Simulation summary

Calculations on a Ge-for-Ga substitution in β-GaAgO2 (1 in every 8 substituted) with r2SCAN (remark: doubtful) yield a substitution energy E_sub of 0.74 eV.
With r2SCAN+SOC, we obtain for a Sb-for-Bi substitution in tetragonal BiZnPd6 [P4/mmm] (1 in every 4 substituted) (remark: doubtful: it includes the strain energy of another functional's geometry) a substitution energy E_sub of -0.76 eV.